DFT results

The band of the O-H stretch of weakly hydrogen-bonded OH bonded to Si (2 modes per cell) at the reacting site before the step B-O-H* + HfCl4 → B-O-HfCl3* + HCl (earlier: BCl3 binds at O-H and loses Cl as HCl, then H2O replaces the grafted group's Cl with OH, releasing HCl (twice)) on α-cristobalite SiO2(101) with a single-silanol density of 4.9 nm⁻² (A_cell = 1.6 nm²) was studied in DFT-PBEsol, where its ⟨d⟩ of the stretching bonds equals 0.980 angstrom.